First-principles data

At the r2SCAN level, BaCaO6RaS in F-43m, No. 216 shows a lowest ω_opt(Γ) (< 0 if imaginary) of 118.1 cm⁻¹, a one-third of the trace of the high-frequency dielectric tensor of 3.901, a directionally averaged long-wavelength refractive index of 1.975 and a linear birefringence (e-ray index minus o-ray index) of 0.000.
According to HSE06, N3Ta2Ti in Cm, No. 8 has a computed Eg of 0.00 eV.
At the HSE03 level, Ta3W2Nb in P4/mmm shows a lowest ω_opt(Γ) (< 0 if imaginary) of 56.04 cm⁻¹.
According to MS-B86bl, Au2NiPdSn8 in I4/mmm, No. 139 has a density of states within about 0.4 eV of the Fermi energy of 0.427 states/eV per atom and a mixing energy relative to PdAuSn4 and NiAuSn4 in the P4/mmm structure of -0.512 meV atom⁻¹.